A neutral N vacancy (next to 2 Hf and 4 Sc) in MgSc6HfN8 in C2/m (48-atom cell, from the pure elements) was studied in rMS-RPBEl (remark: doubtful: it includes the strain energy of another functional's geometry), where its formation enthalpy equals 3.41 eV.

A neutral missing titanium atom in Ti6N2O in P-31m, #162 (27-atom cell, from the pure elements) was studied in PBEsol, where its formation enthalpy equals 3.60 eV.

A neutral palladium antisite on the tin site in BaPd4SnP2 in P4/mmm, #123 (32-atom cell, from the pure elements) was studied in r²SCAN+SOC (remark: doubtful: it includes the strain energy of another functional's geometry), where its formation enthalpy equals 1.57 eV.

Within PET-OMat-S (machine-learned potential), a neutral missing tellurium atom (site 2 of 2) in CaMo6Te6 in P-6, #174 (26-atom cell, from the pure elements) is found to have a formation enthalpy of 2.52 eV.

A neutral zinc antisite on the cadmium site in CdZn2S3 in Imm2, #44 (30-atom cell, from the pure elements) was studied in PET-OMat-S (machine-learned potential), where its formation enthalpy equals -0.30 eV.

Within PET-OMat-S (machine-learned potential), a neutral missing cobalt atom (next to 4 Co, 4 Ir and 4 Ru) in TaRu3IrCo3 in P-4m2, #115 (32-atom cell, from the pure elements) is found to have a formation enthalpy of 1.85 eV.

Within PET-OMat-S+D3(BJ) (machine-learned potential), a neutral missing sulfur atom (site 6 of 6) in Ag9BS6 in P1, #1 (32-atom cell, from the pure elements) is found to have a formation enthalpy of 1.20 eV.

Within r²SCAN+SOC, a neutral missing palladium atom (site 1 of 4) in MgTi2Pd9 in P4/mmm, #123 (48-atom cell, from the pure elements) (remark: doubtful: it includes the strain energy of another functional's geometry) is found to have a formation enthalpy of 1.61 eV.

A neutral missing iridium atom in MgIrCu2 in P4/mmm, #123 (32-atom cell, from the pure elements) was studied in MACE-MPA-0 (machine-learned potential), where its formation enthalpy equals 1.23 eV.

Within r²SCAN+rVV10, a neutral missing beryllium atom in SrBeAsH in P4/nmm, #129 (32-atom cell, from the pure elements) (remark: doubtful: it includes the strain energy of another functional's geometry) is found to have a formation enthalpy of 1.81 eV.

A neutral missing sulfur atom (6-fold site) in ikunolite (Bi4S3) in R-3m, #166 (28-atom cell, Bi-rich) was studied in HSE06+D3(BJ) (remark: doubtful: it includes the strain energy of another functional's geometry), where its formation enthalpy equals 2.00 eV.

A neutral missing indium atom in double perovskite Sr2InSbO6 (40-atom cell, from the pure elements) was studied in PBEsol, where its formation enthalpy equals 8.28 eV.

Within HSE06, a neutral copper antisite on the rhodium site in Rh2CuAl8 in C2/m, #12 (33-atom cell, from the pure elements) (remark: doubtful: it includes the strain energy of another functional's geometry) is found to have a formation enthalpy of 2.50 eV.

Within r²SCAN+D3(BJ)-ATM, a neutral arsenic antisite on the phosphorus site (site 2 of 2) in Ga4NP2As in Pm, #6 (32-atom cell, from the pure elements) is found to have a formation enthalpy of 0.27 eV.

A neutral missing nitrogen atom (site 1 of 3) in Ga2AlN3 in P-4m2, #115 (48-atom cell, from the pure elements) was studied in PBEsol (remark: doubtful), where its formation enthalpy equals 3.76 eV.

Within HSE06, a neutral Ga-on-In antisite (site 1 of 2) in In2Ga4BP7 in Cm (28-atom cell, from the pure elements) (remark: doubtful: it includes the strain energy of another functional's geometry) is found to have a formation enthalpy of -0.51 eV.

Within r²SCAN+D3(BJ)-ATM, a neutral missing selenium atom (site 1 of 8) in Zr2SnPtSe8 in P3m1, #156 (36-atom cell, from the pure elements) (remark: doubtful: it includes the strain energy of another functional's geometry) is found to have a formation enthalpy of 3.51 eV.

A neutral missing yttrium atom in Mg3Y2Cu in R-3m, #166 (24-atom cell, from the pure elements) was studied in HSE06 (remark: doubtful: it includes the strain energy of another functional's geometry), where its formation enthalpy equals 1.85 eV.

Within HSE06, a neutral silver antisite on the gold site in SrAu3Ag2 in P6/mmm, #191 (36-atom cell, from the pure elements) (remark: doubtful: it includes the strain energy of another functional's geometry) is found to have a formation enthalpy of 0.30 eV.

Within LDA, a neutral N vacancy (site 3 of 3) in K2FeCuC6N6 in P-1 (32-atom cell, from the pure elements) (remark: doubtful: it includes the strain energy of another functional's geometry) is found to have a formation enthalpy of 3.50 eV.

Within PET-OMat-S (machine-learned potential), neutral interstitial carbon in Pd5Au in C2/m, #12 (36-atom cell, Au-rich) is found to have a formation enthalpy of 0.54 eV.

Within r²SCAN+D3(BJ), a neutral In-on-Sc antisite in ScRhIn5 in P4/mmm (28-atom cell, from the pure elements) is found to have a formation enthalpy of 2.79 eV.

Within r²SCAN+rVV10, a neutral missing germanium atom (next to 1 Ge, 2 Si and 1 Sn) in ordered Si0.5Ge0.4Sn0.1 in Cm, #8 (30-atom cell, from the pure elements) is found to have a formation enthalpy of 2.19 eV.

A neutral missing oxygen atom (site 2 of 2) in RuAgO4 in C2/c, #15 (24-atom cell, from the pure elements) was studied in PBEsol, where its formation enthalpy equals 1.77 eV.

Within PBEsol, a neutral missing magnesium atom (8-fold site) in Mg4Au3Ga in P4/mmm, #123 (32-atom cell, from the pure elements) (remark: doubtful) is found to have a formation enthalpy of 1.73 eV.

Within PET-MAD-S 1.6 (machine-learned potential), a neutral missing cesium atom in CsAgF3 in Cmmm, #65 (30-atom cell, from the pure elements) (remark: doubtful) is found to have a formation enthalpy of 5.52 eV.

A neutral missing molybdenum atom (next to 3 Mo, 3 Ta and 2 Ti) in Ti2TaMo3 in P3m1, #156 (36-atom cell, from the pure elements) was studied in r²SCAN+SOC (remark: doubtful: it includes the strain energy of another functional's geometry), where its formation enthalpy equals 3.23 eV.

Within HSE06, a neutral native oxygen interstitial in K4ThO4 in C2/m, #12 (27-atom cell, from the pure elements) (remark: doubtful: it includes the strain energy of another functional's geometry) is found to have a formation enthalpy of 0.41 eV.

Within PET-MAD-S 1.6 (machine-learned potential), a neutral missing palladium atom (site 2 of 3) in Ba2Pd4AuSb3 in P-4m2, #115 (30-atom cell, from the pure elements) is found to have a formation enthalpy of 1.08 eV.

Within BEEF-vdW, a neutral O vacancy (site 2 of 4) in NaLaNiWO6 in P21/m (40-atom cell, from the pure elements) (remark: doubtful: it includes the strain energy of another functional's geometry) is found to have a formation enthalpy of 4.07 eV.

A neutral aluminum antisite on the lanthanum site in La2CuZn4Al3 in P-4m2, #115 (30-atom cell, from the pure elements) was studied in rVV10 (remark: doubtful: it includes the strain energy of another functional's geometry), where its formation enthalpy equals 3.08 eV.

Within r²SCAN+SOC, neutral interstitial nitrogen in Y8GeAs3Te3 in R-3m, #166 (30-atom cell, from the pure elements) (remark: doubtful: it includes the strain energy of another functional's geometry) is found to have a formation enthalpy of -1.93 eV.